Calculated properties

compound & space group & method & result \\
\hline
Y$_2$Fe$_3$Ru(11$\bar{2}$3) slab & R$\bar{3}$m, no. 166 & r²SCAN & specific surface energy 1.65 J m-2 \\
Ba$_3$Pb$_2$(BO$_3$)$_3$Cl & C222$_1$, no. 20 & DD-RSH-CAM with spin-orbit coupling & theoretical band gap 5.15 eV \\